Calculated properties

| formula | system | method | remark | EB(Ni 2p3/2) − EB(substrate Ni 2p3/2) [eV] |
|---|---|---|---|---|
| pristine NiSi(010) in the Pnma setting with b as the smallest lattice parameter | surface Ni atom (bonded to 5 Si, and to Cl of the adsorbate; 0.2 Å above the adsorbate-free surface's top heavy atom) beside reacted WCl5 (split into Cl4W (on Ni and Si) and Cl (on Si)), at a coverage of 0.89/nm² | PBEsol ΔSCF on r²SCAN+rVV10 geometries | its lab check passed, but had no case like this; the thin slab distorts; the surface is metastable, as it has a lower form; other products may be lower | -1.11 |